Simulation summary

Au-Ag compound Au₅Ag (P6̄2m), +0.75% shear strain between [0001] and [11-20] by PET-OMAD-S (machine-learned potential) => strain-induced change in total energy 0.092 meV per atom, shearing stress (τ) 0.221 GPa